Simulation summary

Cu3Ga4Ge in I4/mcm; r²SCAN; formation energy per atom 0.1 eV/atom